At the r2SCAN level, Au on the Ag site in AgCo3 (P-6m2, hexagonal) (substitution level 1/9) shows a spin polarisation near the Fermi level of -67.54 %.
According to r2SCAN+rVV10, FeGa4Rh5 (P4/mmm, tetragonal) (remark: doubtful: it includes the strain energy of another functional's geometry) has a formation energy of -0.65 eV/atom.
According to SevenNet-0 (machine-learned potential), V2FePt6 (P-62m) (remark: not the ground state) has a shear modulus (Hill average) of 43.92 GPa, a Young's modulus (Hill average) of 123.6 GPa, an elastic constant C11 of 302.6 GPa, an elastic constant C12 of 196.9 GPa, an elastic constant C13 of 164.7 GPa and an elastic constant C33 of 342.9 GPa.
According to r2SCAN, Ge on the In site (site 2 of 3) in AlGa4In3N8 (R3m, rhombohedral) (substitution level 1/9) has a lattice constant a of 3.284 Å, a lattice constant c of 65.02 Å, a mean distance from the doped site to its 4 nearest neighbours of 1.884 Å and a change in volume per atom of -1.012 %.
According to LDA, As on the S site in SSeTe2W2 (P3m1, trigonal) (substitution level 1/4) (remark: doubtful: it includes the strain energy of another functional's geometry) has a substitution energy of 1.65 eV.
According to HSEsol+SOC, the MoRhTaTi (110) surface (F-43m, cubic) (6.6-Å-thick slab) has a calculated band gap of 0.00 eV.
According to PET-MAD-S 1.6 (machine-learned potential), Mg substituting for Sn (next to 3 Ge and 1 Si) in Si2GeSn (P3m1) (1 in 12) has a substitution energy of 0.87 eV.
According to PBEsol, AgPd3Te (P21/m, monoclinic) has a bulk modulus of 136 GPa.
At the PBEsol level, Cd on the Al site (site 2 of 4) in Al8Hf3Sc (Cm, monoclinic) (substitution level 1/24) shows a density of states within about 0.4 eV of the Fermi level of 0.382 states/eV per atom.
According to HSE06, the (100) surface of BaIr2GaSn (P4/nmm) (8.9 Å film) (remark: doubtful: it includes the strain energy of another functional's geometry) has a surface energy of 1.00 J/m2.
According to LDA, the H4N2Sr (110) surface (I41/amd, tetragonal) (9.6-Å-thick slab) (remark: doubtful: it includes the strain energy of another functional's geometry) has a surface energy of 0.48 J/m2.
At the PBEsol level, Al on the Ge site (next to 6 Pd and 3 Pt) in GePdPt (P31m, trigonal) (substitution level 1/9) shows a density of states within about 0.4 eV of the Fermi level of 0.266 states/eV per atom.